An In atom (neighbours O at 2.11, 2.14, 2.16, 2.20 and 2.27 Å; nearest metal In at 3.22 Å; 4.95 Å from the defect) at an O vacancy (charge +1; the missing O was bonded to 1 In, 1 Ga and 2 Zn; nearest metals Ga at 1.9 Å, Zn at 2.2 Å, Zn at 2.3 Å, In at 2.4 Å and Zn at 3.3 Å) in InGaZnO4 in the amorphous phase was studied in LAK on r2SCAN geometries (remark: a learned potential made the glass; it may ionize in a larger cell; this form is never the stable one in HSE06), where its s-like net spin within the atom's PAW radius equals 0.006 electrons, its p-orbital spin population in the atom's PAW sphere equals 0.002 electrons and its net spin of d character in the atom's projector augmented-wave sphere equals 0.000 electrons.

An O atom (neighbours Ga at 1.83 Å (which has 4 O), Ga at 1.84 Å (5 O), Zn at 1.96 Å (4 O); 2.4 Å from the defect) at interstitial H (charge 0; as H on metal; nearest metals Zn at 1.9 Å, Ga at 2.2 Å, Ga at 2.8 Å, Ga at 2.9 Å and Ga at 3.0 Å) in amorphous Ga-Zn mixed oxide with a molar Ga-to-Zn ratio of 5:1 was studied in HSE06 on r2SCAN geometries (remark: a learned potential made the glass; this form is never the stable one in HSE06), where its s-like net spin within the atom's PAW radius equals 0.002 electrons and its p-orbital spin population in the atom's PAW sphere equals 0.060 electrons.

Within LAK on r2SCAN geometries, an In atom (neighbours O at 2.08, 2.13, 2.13, 2.20 and 2.21 Å; nearest metal Zn at 3.03 Å; 3.76 Å from the defect) at interstitial H (charge 0; as H on metal; nearest metals Zn at 1.7 Å, Zn at 1.7 Å, Zn at 3.3 Å, Ga at 3.4 Å and In at 3.5 Å) in amorphous multicomponent oxide with In, Ga and Zn cations in a mole ratio of 1:1:4 (remark: a learned potential made the glass; the structure isn't a minimum in HSE06; this form is never the stable one in HSE06) is found to have a s-like net spin within the atom's PAW radius of -0.002 electrons, a p-orbital spin population in the atom's PAW sphere of -0.003 electrons and a net spin of d character in the atom's projector augmented-wave sphere of 0.001 electrons.

An O atom (neighbours Ga at 1.85 Å (which has 5 O), Ga at 1.95 Å (5 O), Ga at 2.02 Å (5 O); H at 2.28 Å; 2.28 Å from the defect) at interstitial H (charge 0; as unbonded H; nearest metals Ga at 2.4 Å, Ga at 2.4 Å, Ga at 2.5 Å, Ga at 2.7 Å and Ga at 3.0 Å) in Ga2O3 in the amorphous phase was studied in HSE06 on r2SCAN geometries (remark: a learned potential made the glass; this form is never the stable one in HSE06), where its s-like net spin within the atom's PAW radius equals 0.004 electrons and its p-orbital spin population in the atom's PAW sphere equals 0.059 electrons.

A Zn atom (neighbours O at 1.89, 1.96 and 2.03 Å; nearest metal Zn at 2.86 Å; 1.92 Å from the defect) at an O vacancy (charge +1; the missing O was bonded to 1 Ga and 3 Zn; nearest metals Zn at 1.6 Å, Zn at 1.9 Å, Zn at 2.2 Å, Ga at 3.2 Å and Zn at 3.2 Å) in amorphous Ga-Zn mixed oxide with a molar Ga-to-Zn ratio of 1:2 was studied in r²SCAN (remark: a learned potential made the glass; this form is never the stable one in HSE06), where its s-like net spin within the atom's PAW radius equals 0.033 electrons, its p-orbital spin population in the atom's PAW sphere equals 0.039 electrons and its net spin of d character in the atom's projector augmented-wave sphere equals 0.013 electrons.

Within r²SCAN, a Zn atom (neighbours O at 1.89, 1.93 and 2.03 Å; H at 1.66 Å; nearest metal Zn at 2.90 Å; 1.66 Å from the defect) at interstitial H (charge 0; as H on metal; nearest metals Zn at 1.7 Å, Zn at 1.8 Å, Zn at 2.5 Å, Zn at 3.1 Å and In at 3.3 Å) in amorphous In-Zn mixed oxide with a molar In-to-Zn ratio of 1:2 (remark: a learned potential made the glass; the structure isn't a minimum in HSE06; this form is never the stable one in HSE06) is found to have a s-like net spin within the atom's PAW radius of -0.001 electrons, a p-orbital spin population in the atom's PAW sphere of 0.018 electrons and a net spin of d character in the atom's projector augmented-wave sphere of 0.034 electrons.

An O atom (neighbours Zn at 1.97 Å (which has 4 O), In at 2.08 Å (6 O), In at 2.08 Å (5 O); 2.38 Å from the defect) at interstitial H (charge 0; as H on metal; nearest metals Zn at 1.7 Å, Zn at 1.7 Å, In at 3.0 Å, Ga at 3.3 Å and Zn at 3.7 Å) in amorphous multicomponent oxide with In, Ga and Zn cations in a mole ratio of 5:1:6 was studied in HSE06 on r2SCAN geometries (remark: a learned potential made the glass; the structure isn't a minimum in HSE06; this form is never the stable one in HSE06), where its s-like net spin within the atom's PAW radius equals 0.006 electrons and its p-orbital spin population in the atom's PAW sphere equals 0.120 electrons.

An In atom (neighbours O at 2.10, 2.11, 2.14, 2.19 and 2.33 Å; nearest metal Zn at 2.90 Å; 1.91 Å from the defect) at an O vacancy (charge +1; the missing O was bonded to 2 In, 1 Ga and 1 Zn; nearest metals In at 1.7 Å, In at 1.9 Å, Ga at 2.2 Å, Zn at 3.0 Å and Ga at 3.4 Å) in amorphous multicomponent oxide with In, Ga and Zn cations in a mole ratio of 3:1:2 was studied in r²SCAN (remark: a learned potential made the glass; it may ionize in a larger cell; this form is never the stable one in HSE06), where its s-like net spin within the atom's PAW radius equals 0.031 electrons, its p-orbital spin population in the atom's PAW sphere equals 0.035 electrons and its net spin of d character in the atom's projector augmented-wave sphere equals 0.011 electrons.

An O atom (neighbours Ga at 1.90 Å (which has 3 O), Zn at 1.96 Å (4 O), Zn at 1.97 Å (4 O), Zn at 2.13 Å (3 O); 2.84 Å from the defect) at an O vacancy holding one H (charge 0; as H on metal; the missing O was bonded to 2 Ga and 2 Zn; nearest metals Ga at 1.6 Å, Ga at 1.7 Å, Zn at 2.1 Å, Zn at 2.4 Å and Zn at 2.9 Å) in amorphous Ga-Zn mixed oxide with a molar Ga-to-Zn ratio of 1:1 was studied in HSE06 on r2SCAN geometries (remark: a learned potential made the glass; this form is never the stable one in HSE06), where its s-like net spin within the atom's PAW radius equals 0.012 electrons and its p-orbital spin population in the atom's PAW sphere equals 0.069 electrons.

An In atom (neighbours O at 2.05, 2.10, 2.14, 2.14 and 2.29 Å; nearest metal Ga at 2.95 Å; 4.74 Å from the defect) at an O vacancy (charge +1; the missing O was bonded to 1 In, 1 Ga and 2 Zn; nearest metals Ga at 1.7 Å, Zn at 2.1 Å, Zn at 2.2 Å, In at 2.4 Å and Zn at 3.5 Å) in amorphous multicomponent oxide with In, Ga and Zn cations in a mole ratio of 4:2:3 was studied in HSE06 on r2SCAN geometries (remark: a learned potential made the glass; this form is never the stable one in HSE06), where its s-like net spin within the atom's PAW radius equals 0.004 electrons, its p-orbital spin population in the atom's PAW sphere equals 0.002 electrons and its net spin of d character in the atom's projector augmented-wave sphere equals 0.000 electrons.

Within HSE06 on r2SCAN geometries, an O atom (neighbours Zn at 1.91 Å (which has 3 O), Zn at 1.93 Å (3 O), Zn at 2.01 Å (3 O), Zn at 2.03 Å (4 O); 2.99 Å from the defect) at an O vacancy (charge +1; the missing O was bonded to 5 Zn; nearest metals Zn at 2.2 Å, Zn at 2.2 Å, Zn at 2.3 Å, Zn at 2.4 Å and Zn at 2.7 Å) in amorphous Ga-Zn mixed oxide with a molar Ga-to-Zn ratio of 1:5 (remark: a learned potential made the glass; it may ionize in a larger cell; this form is never the stable one in HSE06) is found to have a s-like net spin within the atom's PAW radius of 0.010 electrons and a p-orbital spin population in the atom's PAW sphere of 0.037 electrons.

Within r²SCAN, a Ga atom (neighbours O at 1.78, 1.84 and 1.91 Å; nearest metal In at 3.01 Å; 2.72 Å from the defect) with the most spin in its sphere at an O vacancy (charge +1; the missing O was bonded to 2 In, 1 Ga and 1 Zn; nearest metals In at 2.4 Å, In at 2.4 Å, Zn at 2.5 Å, Ga at 2.7 Å and Ga at 3.2 Å) in amorphous multicomponent oxide with In, Ga and Zn cations in a mole ratio of 2:1:3 (remark: a learned potential made the glass; it may ionize in a larger cell; this form is never the stable one in HSE06) is found to have a s-like net spin within the atom's PAW radius of 0.044 electrons, a p-orbital spin population in the atom's PAW sphere of 0.059 electrons and a net spin of d character in the atom's projector augmented-wave sphere of 0.017 electrons.

A Zn atom (neighbours O at 1.97, 2.02, 2.02 and 2.22 Å; H at 1.67 Å; nearest metal Zn at 2.86 Å; 1.67 Å from the defect) at interstitial H (charge 0; as H on metal; nearest metals Zn at 1.7 Å, Zn at 1.7 Å, Zn at 2.6 Å, Zn at 2.8 Å and Zn at 2.9 Å) in amorphous In-Zn mixed oxide with a molar In-to-Zn ratio of 1:5 was studied in r²SCAN (remark: a learned potential made the glass; this form is never the stable one in HSE06), where its s-like net spin within the atom's PAW radius equals -0.008 electrons, its p-orbital spin population in the atom's PAW sphere equals 0.006 electrons and its net spin of d character in the atom's projector augmented-wave sphere equals 0.079 electrons.

An In atom (neighbours O at 2.09, 2.11, 2.30 and 2.37 Å; nearest metal Zn at 3.02 Å; 1.94 Å from the defect) with the most spin in its sphere at an O vacancy holding one H (charge 0; as H on metal; the missing O was bonded to 2 In and 2 Zn; nearest metals In at 1.9 Å, Zn at 2.0 Å, Zn at 2.2 Å, In at 2.7 Å and Zn at 3.5 Å) in amorphous multicomponent oxide with In, Ga and Zn cations in a mole ratio of 1:1:2 was studied in r²SCAN (remark: a learned potential made the glass; this form is never the stable one in HSE06), where its s-like net spin within the atom's PAW radius equals 0.185 electrons, its p-orbital spin population in the atom's PAW sphere equals 0.113 electrons and its net spin of d character in the atom's projector augmented-wave sphere equals -0.003 electrons.

Within HSE06 on r2SCAN geometries, an In atom (neighbours O at 2.02, 2.10, 2.16, 2.21 and 2.28 Å; nearest metal In at 2.97 Å; 4.62 Å from the defect) at an O vacancy (charge +1; the missing O was bonded to 2 In and 1 Ga; nearest metals Ga at 1.8 Å, In at 2.5 Å, In at 2.6 Å, Ga at 2.9 Å and In at 3.6 Å) in amorphous In-Ga mixed oxide with a molar In-to-Ga ratio of 3:1 (remark: a learned potential made the glass; it may ionize in a larger cell; this form is never the stable one in HSE06) is found to have a s-like net spin within the atom's PAW radius of 0.003 electrons, a p-orbital spin population in the atom's PAW sphere of 0.001 electrons and a net spin of d character in the atom's projector augmented-wave sphere of 0.000 electrons.

An In atom (neighbours O at 2.05, 2.07, 2.12 and 2.26 Å; nearest metal Ga at 3.07 Å; 2.07 Å from the defect) at an O vacancy (charge +1; the missing O was bonded to 4 In; nearest metals In at 1.8 Å, In at 2.1 Å, In at 2.2 Å, In at 2.6 Å and In at 3.6 Å) in amorphous In-Ga-Zn oxide (In:Ga:Zn = 4:1:1) was studied in HSE06 on r2SCAN geometries (remark: a learned potential made the glass; this form is never the stable one in HSE06), where its s-like net spin within the atom's PAW radius equals 0.024 electrons, its p-orbital spin population in the atom's PAW sphere equals 0.026 electrons and its net spin of d character in the atom's projector augmented-wave sphere equals 0.011 electrons.

Within LAK on r2SCAN geometries, an In atom (neighbours O at 2.06, 2.11, 2.14, 2.16 and 2.22 Å; nearest metal In at 2.95 Å; 2.22 Å from the defect) at an O vacancy (charge +1; the missing O was bonded to 2 In and 2 Ga; nearest metals Ga at 1.8 Å, In at 2.1 Å, In at 2.2 Å, Ga at 2.5 Å and Ga at 3.8 Å) in amorphous In-Ga mixed oxide with a molar In-to-Ga ratio of 1:2 (remark: a learned potential made the glass; this form is never the stable one in HSE06) is found to have a s-like net spin within the atom's PAW radius of 0.002 electrons, a p-orbital spin population in the atom's PAW sphere of 0.003 electrons and a net spin of d character in the atom's projector augmented-wave sphere of 0.006 electrons.

Within LAK on r2SCAN geometries, an In atom (neighbours O at 2.08, 2.11, 2.11, 2.14, 2.26 and 2.27 Å; nearest metal Ga at 3.08 Å; 5.13 Å from the defect) at an O vacancy holding one H (charge 0; as H on metal; the missing O was bonded to 1 In, 1 Ga and 1 Zn; nearest metals Zn at 1.8 Å, Ga at 1.8 Å, In at 2.5 Å, Ga at 3.1 Å and Zn at 3.2 Å) in amorphous multicomponent oxide with In, Ga and Zn cations in a mole ratio of 1:3:2 (remark: a learned potential made the glass; this form is never the stable one in HSE06) is found to have a s-like net spin within the atom's PAW radius of 0.002 electrons, a p-orbital spin population in the atom's PAW sphere of 0.002 electrons and a net spin of d character in the atom's projector augmented-wave sphere of 0.001 electrons.

Within HSE06 on r2SCAN geometries, a Zn atom (neighbours O at 1.87, 1.90 and 2.03 Å; nearest metal In at 2.80 Å; 1.8 Å from the defect) at an O vacancy (charge +1; the missing O was bonded to 1 In and 2 Zn; nearest metals Zn at 1.8 Å, In at 2.0 Å, Zn at 2.3 Å, Zn at 3.4 Å and Zn at 3.5 Å) in amorphous In-Zn oxide (In:Zn = 1:1) (remark: a learned potential made the glass; this form is never the stable one in HSE06) is found to have a s-like net spin within the atom's PAW radius of 0.028 electrons, a p-orbital spin population in the atom's PAW sphere of 0.046 electrons and a net spin of d character in the atom's projector augmented-wave sphere of 0.015 electrons.

A Ga atom (neighbours O at 1.91, 1.93, 2.03 and 2.04 Å; H at 1.75 Å; nearest metal In at 2.95 Å; 1.58 Å from the defect) at an O vacancy holding one H (charge 0; as H on metal; the missing O was bonded to 2 In and 1 Ga; nearest metals Ga at 1.6 Å, In at 1.8 Å, In at 3.2 Å, Ga at 3.2 Å and Zn at 3.5 Å) in amorphous multicomponent oxide with In, Ga and Zn cations in a mole ratio of 2:1:2 was studied in r²SCAN (remark: a learned potential made the glass; this form is never the stable one in HSE06), where its s-like net spin within the atom's PAW radius equals -0.003 electrons, its p-orbital spin population in the atom's PAW sphere equals 0.008 electrons and its net spin of d character in the atom's projector augmented-wave sphere equals 0.013 electrons.

Within LAK on r2SCAN geometries, a Zn atom (neighbours O at 1.89, 1.92, 2.13 and 2.14 Å; H at 1.93 Å; nearest metal Ga at 2.88 Å; 1.93 Å from the defect) at interstitial H (charge 0; as H on metal; nearest metals Zn at 1.8 Å, Zn at 1.9 Å, Zn at 2.8 Å, Zn at 3.1 Å and Ga at 3.3 Å) in amorphous Ga-Zn oxide (Ga:Zn = 2:1) (remark: a learned potential made the glass; this form is never the stable one in HSE06) is found to have a s-like net spin within the atom's PAW radius of -0.010 electrons, a p-orbital spin population in the atom's PAW sphere of -0.002 electrons and a net spin of d character in the atom's projector augmented-wave sphere of 0.035 electrons.

Within r²SCAN, an O atom (neighbours Zn at 1.97 Å (which has 4 O), In at 2.15 Å (5 O), In at 2.19 Å (5 O), In at 2.34 Å (6 O); 2.63 Å from the defect) at an O vacancy holding two H (charge +1; as two H on metals; the missing O was bonded to 4 In and 1 Zn; nearest metals Zn at 1.9 Å, In at 2.4 Å, In at 2.6 Å, In at 2.8 Å and In at 2.8 Å) in amorphous In-Zn mixed oxide with a molar In-to-Zn ratio of 5:1 (remark: a learned potential made the glass; the structure isn't a minimum in HSE06; this form is never the stable one in HSE06) is found to have a s-like net spin within the atom's PAW radius of 0.002 electrons and a p-orbital spin population in the atom's PAW sphere of 0.056 electrons.

Within r²SCAN, an In atom (neighbours O at 2.02, 2.03, 2.08 and 2.12 Å; nearest metal Zn at 3.11 Å; 2.03 Å from the defect) at an O vacancy (charge +1; the missing O was bonded to 1 In, 1 Ga and 2 Zn; nearest metals Ga at 1.8 Å, In at 2.0 Å, Zn at 2.1 Å, Zn at 2.1 Å and Zn at 3.5 Å) in amorphous multicomponent oxide with In, Ga and Zn cations in a mole ratio of 1:3:6 (remark: a learned potential made the glass; this form is never the stable one in HSE06) is found to have a s-like net spin within the atom's PAW radius of 0.009 electrons, a p-orbital spin population in the atom's PAW sphere of 0.008 electrons and a net spin of d character in the atom's projector augmented-wave sphere of 0.007 electrons.

Within r²SCAN, an In atom (neighbours O at 2.15, 2.16, 2.19, 2.22, 2.27 and 2.29 Å; nearest metal Ga at 2.99 Å; 7.05 Å from the defect) at an O vacancy holding one H (charge 0; as H on metal; the missing O was bonded to 1 In and 2 Ga; nearest metals Ga at 1.9 Å, Ga at 1.9 Å, Zn at 3.0 Å, Ga at 3.1 Å and Ga at 3.2 Å) in amorphous multicomponent oxide with In, Ga and Zn cations in a mole ratio of 1:2:1 (remark: a learned potential made the glass; this form is never the stable one in HSE06) is found to have a s-like net spin within the atom's PAW radius of 0.006 electrons, a p-orbital spin population in the atom's PAW sphere of 0.003 electrons and a net spin of d character in the atom's projector augmented-wave sphere of 0.001 electrons.